First-principles data

When a neutral Zr vacancy (V_Zr) in HfZrAg (space group P4/nmm) (24-atom host supercell) is calculated with HSE, the average DOS within approximately ±0.4 eV of the Fermi level is 0.753 states/eV per atom.
We ran SOGGA on RuCu₃Zn₄ (space group P4/mmm) and found that its average DOS within approximately ±0.4 eV of the Fermi level is 0.377 states/eV per atom.
When Sc substituting for Zr (site 2 of 2) in Hf4Zr3N8 (space group C2/m) (1 in 6) is calculated with r2SCAN+D3(BJ), the average DOS within approximately ±0.4 eV of the Fermi level is 0.191 states/eV per atom.
We ran r²SCAN on a neutral W vacancy (V_W) in NbWCr₂ (space group P4/mmm) (32-atom host supercell) and found that its average DOS within approximately ±0.4 eV of the Fermi level is 0.876 states/eV per atom.
We ran GGA-PBEsol on Fe at the Al position (Fe_Al) in B20 PdAl (1 of 16 replaced) and found that its average DOS within approximately ±0.4 eV of the Fermi level is 0.332 states/eV per atom, its spin polarisation near the Fermi level is -6.99 %, its total magnetization of the cell is 3.808 μB and its largest atomic spin magnetic moment is 3.168 μB.
We ran HSE on Au₃Cu₅ (space group Cmmm) and found that its average DOS within approximately ±0.4 eV of the Fermi level is 0.212 states/eV per atom.
When a neutral Mo-on-Ni antisite defect (Mo_Ni) in MoPtNi₄ (space group F-43m) (24-atom host supercell) is calculated with r²SCAN, the average DOS within approximately ±0.4 eV of the Fermi level is 0.922 states/eV per atom.
We ran GGA-PBEsol on Co substituting for Ni (12-fold site) in Ca3Ni7B2 (space group C2/m) (1 in 21) and found that its average DOS within approximately ±0.4 eV of the Fermi level is 0.500 states/eV per atom.
When a neutral Pt-on-Fe antisite defect (Pt_Fe) (next to 6 Ni, 4 Pd and 2 Pt) in Fe₃PtPd₃Ni₅ (space group Pm) (24-atom host supercell) is calculated with GGA-PBEsol, the average DOS within approximately ±0.4 eV of the Fermi level is 0.939 states/eV per atom, the spin polarisation near the Fermi level is -48.88 %, the total magnetization of the cell is 24.32 μB and the largest atomic spin magnetic moment is 3.070 μB.
When Ga at the Si position (Ga_Si) in Sc₂Ni₂Si (space group Immm) (x_Ga = 25%) is calculated with r²SCAN, the average DOS within approximately ±0.4 eV of the Fermi level is 0.691 states/eV per atom.
When L12 Cu₃Zn is calculated with r²SCAN, the average DOS within approximately ±0.4 eV of the Fermi level is 0.270 states/eV per atom.
When Sc₆Al₂N (space group Fm-3m) is calculated with r²SCAN, the average DOS within approximately ±0.4 eV of the Fermi level is 0.826 states/eV per atom.
When AlIn₃Ga₂Te₆ (space group Cm) is calculated with SCAN, the average DOS within approximately ±0.4 eV of the Fermi level is 0.367 states/eV per atom.
When a neutral Hf vacancy (V_Hf) in MgHfNi₄ (space group F-43m) (24-atom host supercell) is calculated with HSEsol, the average DOS within approximately ±0.4 eV of the Fermi level is 0.526 states/eV per atom.
We ran LDA on a neutral Sc vacancy in Sc2Ga5Al (space group Pbam) (32-atom cell) and found that its average DOS within approximately ±0.4 eV of the Fermi level is 0.379 states/eV per atom.
When Mn₂FeGaC (space group P4/mmm) is calculated with HSE, the average DOS within approximately ±0.4 eV of the Fermi level is 0.256 states/eV per atom, the spin polarisation near the Fermi level is -3.38 % and the largest atomic spin magnetic moment is 3.406 μB.
When a neutral Fe vacancy (12-fold site) in YTi2Fe9 (space group R-3m) (36-atom cell) is calculated with GGA-PBEsol (remark: doubtful: it relaxed to a cell whose proportions differ from the given one's by over 8%), the average DOS within approximately ±0.4 eV of the Fermi level is 1.084 states/eV per atom, the spin polarisation near the Fermi level is -6.27 %, the total magnetization of the cell is 34.4 μB and the largest atomic spin magnetic moment is 1.943 μB.
When a neutral Zn vacancy (V_Zn) (5-fold site) in Sr₂Pd₄Zn₃In (space group P-4m2) (30-atom host supercell) is calculated with OFR2, the average DOS within approximately ±0.4 eV of the Fermi level is 0.393 states/eV per atom.
We ran vdW-DF3-opt1 on C15 NbCo2 (space group Fd-3m) and found that its average DOS within approximately ±0.4 eV of the Fermi level is 1.540 states/eV per atom.
We ran GGA-PBEsol on Ga at the Co position (Ga_Co) in WMoRu₅Co (space group Amm2) (1 of 4 replaced) and found that its average DOS within approximately ±0.4 eV of the Fermi level is 0.828 states/eV per atom.
When a neutral Si-on-Ge antisite defect (Si_Ge) (site 6 of 7) in ordered Sn₀.₅Ge₀.₄₃₇₅Si₀.₀₆₂₅ (space group P3m1) (48-atom host supercell) is calculated with r²SCAN (remark: doubtful), the average DOS within approximately ±0.4 eV of the Fermi level is 0.130 states/eV per atom.
We ran r²SCAN on a neutral Ni vacancy (site 3 of 4) in Pt2PdNi9 (space group P4/mmm) (48-atom cell) and found that its average DOS within approximately ±0.4 eV of the Fermi level is 1.125 states/eV per atom, its spin polarisation near the Fermi level is -72.70 %, its total magnetization of the cell is 33.23 μB and its largest atomic spin magnetic moment is 0.981 μB.
We ran r²SCAN on Sb at the Te position (Sb_Te) in PtSeTe (space group C2/m) (1 of 12 replaced) and found that its average DOS within approximately ±0.4 eV of the Fermi level is 0.313 states/eV per atom.
We ran GGA-PBEsol on Pb at the Mn position (Pb_Mn) (4-fold site) in YMn₇O₁₂ (space group Im-3) (1 of 14 replaced) (remark: not the ground state) and found that its average DOS within approximately ±0.4 eV of the Fermi level is 0.397 states/eV per atom, its spin polarisation near the Fermi level is -8.88 % and its largest atomic spin magnetic moment is 3.685 μB.
When a neutral Ge-on-Sn antisite defect (Ge_Sn) in AgSn₂GeAs₄ (space group I-42m) (32-atom host supercell) is calculated with mBEEF, the average DOS within approximately ±0.4 eV of the Fermi level is 0.296 states/eV per atom.
When Pb substituting for In in TiAuIn2 (space group P4/mmm) (1 in 16) is calculated with r2SCAN+SOC, the average DOS within approximately ±0.4 eV of the Fermi level is 0.516 states/eV per atom.
We ran r²SCAN on ordered BaTa₀.₅Nb₀.₅O₃ (space group Fm-3m) (remark: doubtful) and found that its average DOS within approximately ±0.4 eV of the Fermi level is 0.313 states/eV per atom.
We ran GGA-PBEsol on Al substituting for In in Sr8MgIn2 (space group Immm) (1 in 6) and found that its average DOS within approximately ±0.4 eV of the Fermi level is 0.903 states/eV per atom.
When a neutral Sb vacancy (4-fold site) in LaCuPdSb2 (space group P4/nmm) (40-atom cell) is calculated with GGA-PBEsol, the average DOS within approximately ±0.4 eV of the Fermi level is 0.412 states/eV per atom.
We ran HSE on MoAlB₄ (space group Immm) and found that its average DOS within approximately ±0.4 eV of the Fermi level is 0.209 states/eV per atom.
We ran GGA-PBEsol on a neutral C vacancy (V_C) (next to 3 Nb and 3 Ti) in Ti₂WNb₂C₅ (space group R3m) (40-atom host supercell) and found that its average DOS within approximately ±0.4 eV of the Fermi level is 0.316 states/eV per atom.
We ran r2SCAN+rVV10 on Cu substituting for Mn in MnFeCo2Ni4 (space group P-4m2) (1 in 4) and found that its average DOS within approximately ±0.4 eV of the Fermi level is 0.698 states/eV per atom, its spin polarisation near the Fermi level is -55.64 %, its total magnetization of the cell is 47.03 μB and its largest atomic spin magnetic moment is 3.536 μB.